Simulation summary

1. ZrxSn1−xO2 (x = 0.95) in P21/c, random solid solution: DFT-HSE06 computed bandgap energy 5.05 eV
2. Lu2Ti1.8Sn0.2O7 in Fd-3m, random solid solution: DFT-HSE06 (remark: The cell didn't keep the structure that is given, since the atoms of one kind of site moved 0.20 Å together, so its values are those of a distorted form) computed bandgap energy 4.58 eV
3. Pb0.257Sn0.743Te in Fm-3m, random alloy: DFT-HSE06 computed bandgap energy 0.58 eV
4. Ge0.5Ti0.5O2 in P42/mnm, random alloy: DFT-HSE06 computed bandgap energy 3.33 eV